Calculated properties

YSi on top of BeTe(110) by r2SCAN with HSE06 band edges (remark: this method failed a lab check: a barrier's change between two contacts on one III–V crystal; this method failed a lab check: a barrier's change between two nitrides or other such compounds on Si or Ge) -> Schottky barrier height for electrons 1.25 eV, Schottky barrier height for holes 1.16 eV
SrS(100) (Fm3̄m)/HfO₂(111) (Fm3̄m) interface by r2SCAN+rVV10 with HSE06 band edges -> valence-band offset (film minus the substrate) 1.65 eV, conduction-band offset (film minus the substrate) -0.37 eV
La₂O₃(110) (Ia3̄)/Sb₂S₃(100) (Pnma) by r2SCAN+rVV10 -> separation work 0.63 J/m², d_min (film–substrate) 2.01 angstrom, interfacial dipole -1.89 eV
PdCu₃ on top of 4H-SiC(0001̄) by r2SCAN -> interfacial energy 1.16 J/m²
TiGe₂(010) (Fddd) on top of NdN(100) (Fm3̄m) by r2SCAN+rVV10 with HSE06 band edges (remark: this method failed a lab check: a barrier's change between two metals on one substrate; 4f levels left out) -> Schottky barrier height for electrons -0.37 eV, Schottky barrier height for holes 0.87 eV
TaSi₂(101̄0) (P6₄22) on top of Cu₂SiSe₃(010) (Cc) by r2SCAN+rVV10 with HSE06 band edges (remark: this method failed a lab check: a barrier's change between two metals on one substrate) -> Schottky barrier height for electrons 0.84 eV, Schottky barrier height for holes 0.58 eV
Pmc21 AlGaN2(010) [wurtzite (10-10)] on Pna21 MgSiN2(100) by r2SCAN+rVV10 -> separation work 4.07 J/m², d_min (film–substrate) 1.79 angstrom, interfacial dipole 0.69 eV
Ni₃Si on top of Si(001), with segregated N by r2SCAN -> interfacial energy 0.48 J/m²
interface between Zn(0001) and rock salt-type KCl(001) by r2SCAN+rVV10 (remark: this method failed a lab check: a work of adhesion's change between two substrates) -> ideal work of separation (W_sep) 0.32 J/m², adhesion energy W_ad (capped at twice the metal's surface energy) 0.32 J/m², contact angle 117 degrees
TaB₂ on top of 6H-SiC(0001̄) by r2SCAN with HSE06 band edges (remark: this method failed its lab check) -> Schottky barrier height for electrons 0.25 eV, Schottky barrier height for holes 2.66 eV
interface between Y(0001) and anti-rutile-type Ti₂N(101) by r2SCAN+rVV10 -> ideal work of separation (W_sep) 2.74 J/m², adhesion energy W_ad (capped at twice the metal's surface energy) 2.42 J/m², contact angle 0 degrees, equilibrium interfacial distance d_0 2.04 angstrom
NiAl on top of SiGe(110) by r2SCAN -> interfacial energy 1.06 J/m²
Pnma Co2Si(001) on Fd-3m LaPt2(111) by r2SCAN+rVV10 -> d_min (film–substrate) 2.30 angstrom
AlInP₂(001) (P4̄m2) [zincblende (100)]/BaMoO₄(001) (I4₁/a) interface by r2SCAN+rVV10 with HSE06 band edges -> valence-band offset (film minus the substrate) 3.96 eV, conduction-band offset (film minus the substrate) 0.62 eV
NbN(101̄0) (P6̄m2) on top of CuBSe₂(110) (I4̄2d) by r2SCAN+rVV10 with HSE06 band edges (remark: this method failed a lab check: a barrier's change between two metals on one substrate) -> Schottky barrier height for electrons 1.81 eV, Schottky barrier height for holes 0.53 eV
AlP(110) (F4̄3m)/CsPbF₃(110) (Pm3̄m) by r2SCAN+rVV10 -> separation work 1.06 J/m², d_min (film–substrate) 1.74 angstrom, interfacial dipole 2.19 eV
ZrSSe/MoSeS vdW heterojunction by r2SCAN+rVV10 -> interface binding energy 15.58 meV/Å^2, interlayer distance d 3.394 angstrom, interfacial dipole 0.006 eV
Fm-3m ZrO2(110) on Pbca HfO2(011) by r2SCAN+rVV10 with HSE06 band edges -> valence-band offset (film minus the substrate) 0.70 eV, conduction-band offset (film minus the substrate) -0.32 eV
Ir₃Sb/amorphous ZrO₂ gate stack by r2SCAN (remark: a learned potential made the glass) -> work function of the separated electrode 4.482 eV, work of separation with slabs frozen at the interface geometry 0.203 J/m²
P-4m2 Ga2AsP(001) [zincblende (100)] on P43212 ZnP2(001) by r2SCAN+rVV10 with HSE06 band edges -> valence-band offset (film minus the substrate) 0.36 eV, conduction-band offset (film minus the substrate) -0.01 eV
GaN(101̄0) (P6₃mc)/Sr₂Si(100) (Pnma) interface by r2SCAN+rVV10 with HSE06 band edges -> valence-band offset (film minus the substrate) -2.37 eV, conduction-band offset (film minus the substrate) 0.04 eV
MoTe₂(001) (P2₁/m)/GdVO₄(100) (I4₁/amd) by r2SCAN+rVV10 (remark: this method failed a lab check: work of separation) -> separation work 0.41 J/m²
La₂O₃(0001) (P3̄m1)/Ru(0001) (P6₃/mmc) by r2SCAN+rVV10 (remark: this method missed its lab check) -> out-of-plane high-frequency dielectric constant of the film 4.41
interface between Hf(0001) and valentinite-type Sb₂O₃(100) by r2SCAN+rVV10 -> equilibrium interfacial distance d_0 2.04 angstrom
Ta₃N₅(110) (Cmcm)/AgCoO₂(0001) (P6₃/mmc) interface by r2SCAN+rVV10 with HSE06 band edges -> valence-band offset (film minus the substrate) -0.85 eV, conduction-band offset (film minus the substrate) -1.41 eV
Nb on top of Si(001) by r2SCAN with HSE06 band edges -> Schottky barrier height for electrons 0.30 eV, Schottky barrier height for holes 0.82 eV [experiment: Nb on Si: Schottky barrier for electrons 0.58 eV (1e+16 carriers per cm³, n-type, no sputter cleaning before Nb deposition), Schottky barrier for holes 0.41 eV (p-type Si)]
InGaSb₂(100) (P4̄m2) [zincblende (110)]/AlInP₂(112) (P4̄m2) [zincblende (110)] interface by r2SCAN+rVV10 with HSE06 band edges -> valence-band offset (film minus the substrate) 0.73 eV, conduction-band offset (film minus the substrate) -1.35 eV
Hf₃Te₂(001) (I4/mmm)/HfTe₃(001) (P2₁/m) by r2SCAN+rVV10 -> separation work 0.34 J/m², d_min (film–substrate) 3.76 angstrom, ΔΦ (film relative to the substrate) -0.82 eV
largely disordered AlCu/amorphous Al₂O₃ gate stack, with 2 interfacial O atoms per nm² by r2SCAN (remark: a learned potential made the glass; this method failed its lab check) -> WF_eff 3.778 eV
Pb on top of ZnO(0001) by r2SCAN -> interfacial energy 0.86 J/m²
Mo(110) on BN(110) (zinc blende structure) by r2SCAN+rVV10 (remark: this method failed its lab check) -> ideal work of separation (W_sep) 2.59 J/m², adhesion energy W_ad (capped at twice the metal's surface energy) 2.59 J/m², contact angle 103 degrees
TmAu(110) (Pm3̄m)/LaPd₃(110) (Pm3̄m) by r2SCAN+rVV10 -> separation work 3.24 J/m², d_min (film–substrate) 2.58 angstrom, ΔΦ (film relative to the substrate) -0.65 eV